Within rev-vdW-DF2, the reaction MoH2Cp2* → MoH2(cyclo[CCHCHCHCH])(Cp)* + H* on Mo(110) precovered with 11.4 O per nm² (1.75 nm² cell) (remark: the layer has a lower arrangement that the search missed; the barrier may be far too high, as the path may not begin at the reactant's lowest pose) is found to have an absolute value of the transition-state imaginary frequency, frozen slab of 914 1/cm, a total net Bader charge of the adsorbed species in the TS geometry of -0.69 e and a zero-point energy correction to the forward activation energy of -0.16 eV.